1. CoFe3Ni3 (#160): MEAM (force field) elastic constant C44 55.12 GPa, Poisson's ratio (Hill average) 0.337, longitudinal speed of sound in a polycrystal 5.803 km/s, transverse speed of sound in a polycrystal 2.875 km/s, elastic Debye temperature 427.2 K
2. Al3Fe2Ru (1 1 0) surface (#123), 8.2 Å film: r2SCAN (remark: doubtful: it includes the strain energy of another functional's geometry) surface energy 1.72 J/m²
3. Mo5NbTa4 (#123): HSEsol computed band gap 0.00 eV
4. Br2CsF2Rb (1 0 0) surface (#107), 10.4 Å film: r²SCAN+D3(BJ) surface energy 0.35 J/m²
5. GeN2Sr (#122), neutral strontium vacancy defect, 32-atom cell, from the pure elements: r2SCAN formation energy 5.43 eV
6. N2STi2 (#36): LDA (remark: doubtful: it includes the strain energy of another functional's geometry) formation energy -1.46 eV per atom
7. Hf4S4Se3Te, 2D slab: HSE06 (remark: doubtful: it includes the strain energy of another functional's geometry) energy of mixing from HfSTe and HfSSe as such sheets 1.693 meV/atom
8. GeLaRu (#129), neutral ruthenium vacancy defect, 24-atom cell: r2SCAN mean outward shift of the defect site's first shell of neighbours -0.059 Å, largest shift of a host atom 0.094 Å
9. GeHfSe (1 0 0) surface (#129), 7.4 Å film: HSE06 electron affinity 4.42 eV
10. FeMnSi (#156), neutral silicon-on-iron antisite defect (next to 2 Mn and 6 Si), 36-atom cell: r²SCAN+rVV10 (remark: not the ground state; doubtful) net spin moment of the cell 14 μB, largest spin moment on one atom 2.710 μB
11. Ga3In5Se6Te2 (#8): PET-OMAD-S+D3(BJ) (machine-learned potential) shear modulus (Hill average) 17.59 GPa, Young's modulus (Hill average) 44.93 GPa, Poisson's ratio (Hill average) 0.277
12. Ca2Co2CuO5 (#38): r2SCAN density 4.817 g/cm³, mean distance to the nearest neighbour 2.014 Å, lattice constant a 3.204 Å, lattice constant b 3.824 Å, lattice constant c 19.22 Å, mean distance from Cu to its 4 nearest neighbours 1.920 Å